DFT results

Task: estimate the AM05 result for stannite CuMn2InSe4 ((001) biaxial strain, ε = -1.5%).
Answer: computed VBM–CBM gap 0.9 eV